First-principles data

ZnAl₂O₄(110) grown on BaZnF₄(010) | r2SCAN+rVV10 | work of separation 1.02 J/m² | shortest distance across 1.98 Å | interface dipole 1.59 eV
Sr₃P₂O₈(01-15) grown on CuGaSe₂(103) | r2SCAN+rVV10 | work of separation 0.947 J/m² | shortest distance across 1.97 Å | interface dipole -1.72 eV
Bi₂Se₃(0001) grown on SnSe₂(0001) | r2SCAN+rVV10 | work of separation 0.223 J/m² | shortest distance across 3.42 Å | interface dipole -0.0109 eV
LiI(110) grown on SrBi₂O₄(100) | r2SCAN+rVV10 | work of separation 0.376 J/m² | shortest distance across 1.98 Å | interface dipole 1.85 eV
Ba₂MgWO₆(100) grown on Ba₂ZrO₄(001) | r2SCAN+rVV10 | work of separation 2.80 J/m² | shortest distance across 1.96 Å | interface dipole 2.19 eV
VN(100) grown on cubic CdS(100) | r2SCAN+rVV10 (remark: this method failed a lab check: work of separation) | work of separation 0.859 J/m²
Ca(111) on TaN-ended Ta2N(10−11) (ε-Fe2N structure) | r2SCAN+rVV10 | work of separation 2.00 J/m² | work of adhesion (at most twice the metal's surface energy) 1.12 J/m² | contact angle 0 degrees | spacing 1.95 Å
Fm-3m YB12(110) on F-43m ScPdSb(110) | r2SCAN+rVV10 (remark: this method failed a lab check: work of separation) | work of separation 2.54 J/m²
Ag(111) grown on Ta₃N₅(001) | r2SCAN+rVV10 (remark: this method failed a lab check: work of separation) | work of separation 1.32 J/m²
NbAs(103) grown on Mg₂Sn(111), coincidence cell 2 | r2SCAN+rVV10 (remark: this method failed a lab check: work of separation) | work of separation 0.971 J/m²
F-43m BAs(100) on I-42d AgInTe2(001) | r2SCAN+rVV10 | work of separation 1.92 J/m² | shortest distance across 2.31 Å | interface dipole 0.0608 eV
Ga₄GeO₈(20-1) grown on MgTe(11-20), coincidence cell 4 | r2SCAN+rVV10 | work of separation 0.628 J/m² | shortest distance across 1.95 Å | interface dipole 0.939 eV
Li(110) grown on LaPd₃(100), coincidence cell 4 | r2SCAN+rVV10 | work of separation 2.86 J/m² | shortest distance across 2.51 Å | contact potential -1.61 eV
Fm-3m MgO(100) on I4/mcm CsN3(112) | r2SCAN+rVV10 | work of separation 0.436 J/m² | shortest distance across 2.29 Å | interface dipole 1.27 eV
Pnma HfSi(001) on Pnma ZrGe(001) | r2SCAN+rVV10 | work of separation 3.78 J/m² | shortest distance across 2.59 Å | contact potential -0.0253 eV
Ge(100) grown on LaOS(201) | r2SCAN+rVV10 | work of separation 1.24 J/m² | shortest distance across 1.89 Å | interface dipole 1.16 eV
CaMgC₂O₆(10-11) grown on Cr₂O₃(01-12) | r2SCAN+rVV10 | work of separation 1.14 J/m² | shortest distance across 2.06 Å | interface dipole -1.01 eV
InS(100) grown on BaSnO₃(100) | r2SCAN+rVV10 | work of separation 0.655 J/m² | shortest distance across 2.22 Å | interface dipole 1.73 eV
Fm-3m Au(111) on C2/c Al2Ge2O7(11-1) | r2SCAN+rVV10 (remark: this method failed a lab check: work of separation) | work of separation 0.529 J/m²
Sn(100) grown on K₂Te(111) | r2SCAN+rVV10 (remark: this method failed a lab check: work of separation) | work of separation 0.433 J/m²
AlSb(100) grown on P(010) | r2SCAN+rVV10 | work of separation 0.394 J/m² | shortest distance across 2.62 Å | interface dipole 0.629 eV
film of Ag(001) on Y₂O₃(110) (bixbyite type) | r2SCAN+rVV10 (remark: this method failed a lab check: a work of adhesion's change between two substrates) | work of separation 0.910 J/m² | work of adhesion (at most twice the metal's surface energy) 0.909 J/m² | contact angle 107 degrees
rhombohedral InSe(0001) grown on AgInS₂(101) | r2SCAN+rVV10 | work of separation 0.232 J/m² | shortest distance across 3.24 Å | interface dipole -0.185 eV
RhSi(110) grown on Ru(0001) | r2SCAN+rVV10 | work of separation 3.97 J/m² | shortest distance across 2.30 Å | contact potential 0.00535 eV
RbH(110) grown on Sb₂Te₃(0001) | r2SCAN+rVV10 | work of separation 0.217 J/m² | shortest distance across 3.36 Å | interface dipole -1.14 eV
Fm-3m Cu(111) on R-3 CaSnO3(0001) | r2SCAN+rVV10 (remark: this method failed a lab check: work of separation) | work of separation 0.573 J/m²
YH₂(111) grown on Cu(111) | r2SCAN+rVV10 | work of separation 2.10 J/m² | shortest distance across 1.80 Å | contact potential -2.06 eV
Ni₂Si(001) grown on TeO₃(10-11) | r2SCAN+rVV10 (remark: this method failed a lab check: work of separation) | work of separation 3.67 J/m²
GeS(001) grown on BaMgF₄(010) | r2SCAN+rVV10 | work of separation 0.179 J/m² | shortest distance across 2.85 Å | interface dipole 0.123 eV
Fm-3m Au(111) on R-3 Ba2BiSbO6(10-11) | r2SCAN+rVV10 (remark: this method failed a lab check: work of separation) | work of separation 0.704 J/m²
CoGa(110) grown on CdZnTe₂(100) [zincblende (110)] | r2SCAN+rVV10 (remark: this method failed a lab check: work of separation) | work of separation 0.999 J/m²
CuAlS₂(101) grown on BaSnO₃(110), coincidence cell 2 | r2SCAN+rVV10 | work of separation 1.63 J/m² | shortest distance across 1.76 Å | interface dipole 1.46 eV